Simulation summary

Formula  System  Theory  Remark  BE of occupied level 1 (levels counted from the highest, degeneracies grouped) [eV]  BE of occupied level 2 (levels counted from the highest, degeneracies grouped) [eV]  BE of occupied level 3 (levels counted from the highest, degeneracies grouped) [eV]  BE of occupied level 4 (levels counted from the highest, degeneracies grouped) [eV]  BE of occupied level 5 (levels counted from the highest, degeneracies grouped) [eV]  BE of occupied level 6 (levels counted from the highest, degeneracies grouped) [eV]
gaseous NiI2  name: nickel diiodide  G0W0@ωB97X-D3(BJ)//ωB97X-D3(BJ)  not checked against measurements  10.0  10.1  10.2  10.5  11.0  11.4